Computed values

## K2Na2PdSe4 (Cmmm)
r2SCAN+rVV10 results
net magnetization: 0.00 μB per atom